gaseous TaCl4(NiPr2), name: tetrachloro(diisopropylamido)tantalum
functional: ωB97X-D3(BJ)
q_Hirshfeld(Ta): 0.62 e
lowest Hirshfeld (stockholder) charge at any one chlorine centre: -0.22 e
maximum Cl partial atomic charge (Hirshfeld): -0.12 e
net Hirshfeld charge on the diisopropylamido (NiPr₂) ligand: 0.11 e